DFT results

transition-state theory on rev-vdW-DF2//r2SCAN+rVV10 (no better than guessing on published processes) gives the initial uptake of MoCl5 after the inhibitor 1,3-dimethylimidazol-2-ylidene (100 Pa; a full layer wherever it stays) on bare W(110) versus amorphous Si3N4 with 4.3 NH2 and 4.3 NH per nm² (precursor at 10 Pa) (remark: this method missed its lab check on sticking probabilities; first steps on ideal surfaces, not a film's selectivity; one patch of a glass that a learned potential made; the limits are for a further step that takes 1 s or no time; the slab has a lower form; this approach missed its lab check on selectivity; uptake on Si3N4 may be too high; uptake on W(110) may be too high) a lower bound on the orders of magnitude by which uptake is faster on W(110) than on Si3N4 at 550 °C of 0.2 and an upper bound on log10 of the uptake-rate ratio, W(110) to Si3N4, at 550 °C of 1.2.